Simulation summary

compound; case; functional; remark; result
reaction Rh(EtCp)(cod)* → Rh(cod)* + (EtCp)* on Rh(211) precovered with 1.1 (EtCp) per nm²; 1.78 nm² cell, cod: 1,5-cyclooctadiene; harmonic transition-state theory on optB88-vdW//rev-vdW-DF2; "the same calculation in rev-vdW-DF2 missed its lab check on clean surfaces' barriers; an adsorbate's ring lies on the surface, and has nearly left its metal; may be too fast, as any rise to the separated fragments isn't counted"; "lg(k_fwd/s⁻¹) at 200 °C 9.8; lg(k_fwd/s⁻¹) at 300 °C 10.3; lg(k_fwd/s⁻¹) at 400 °C 10.7"
elementary step Ru(C6H6)* + O* -> Ru* + cyclo[CH(O)CHCHCHCHCH]* on the Ru(10-11) surface; -; harmonic transition-state theory on RPBE//rev-vdW-DF2; "an adsorbate's ring lies on the surface, and has nearly left its metal; the saddle is only one stage's, and another may be higher; DFT didn't follow the whole path"; "base-10 logarithm of the per-site forward rate constant in s⁻¹ at 200 °C and unit coverages -9.3; base-10 logarithm of the per-site forward rate constant in s⁻¹ at 300 °C and unit coverages -5.3; base-10 logarithm of the per-site forward rate constant in s⁻¹ at 400 °C and unit coverages -2.5"
reaction MoO2(acac)2* → MoO2(acac)* + acac* on Mo(110) precovered with 9.1 O per nm²; 1.75 nm² cell, acac: acetylacetonate; harmonic transition-state theory on optB88-vdW//rev-vdW-DF2; "the same calculation in rev-vdW-DF2 missed its lab check on clean surfaces' barriers; the barrier may be too high, as the path starts above the reactants' lowest state; DFT didn't follow the whole path; may be too fast, as any rise to the separated fragments isn't counted"; "lg(k_fwd/s⁻¹) at 200 °C 3.8; lg(k_fwd/s⁻¹) at 300 °C 5.7; lg(k_fwd/s⁻¹) at 400 °C 7.1; log10(s_r) at 300 °C, with s_r the reactive sticking coefficient without blocking by the layer 0.0"
reaction IrCp(CO)2* → Ir(cyclo[CCHCHCHCH])(CO)2* + H* on Ir(111) precovered with 1.2 (Cp) per nm²; 1.61 nm² cell; harmonic transition-state theory on rev-vdW-DF2; "this method missed its lab check on clean surfaces' barriers; an adsorbate's ring lies on the surface, and has nearly left its metal; may be too fast, as any rise to the separated fragments isn't counted"; "lg(k_fwd/s⁻¹) at 200 °C 6.5; lg(k_fwd/s⁻¹) at 300 °C 7.7; lg(k_fwd/s⁻¹) at 400 °C 8.6"